DFT results

r2SCAN meta-GGA gives Sr2IrAu3Ge4 in P-4m2 a nearest-neighbour Au–Ge distance of 2.55 angstrom, a nearest-neighbour Ir–Ge distance of 2.55 angstrom and a nearest-neighbour Sr–Au distance of 3.36 angstrom.

r2SCAN meta-GGA predicts that Sr2Ag(AsO4)2 in C2/m has a magnetization M of 0.00 Bohr magnetons per atom.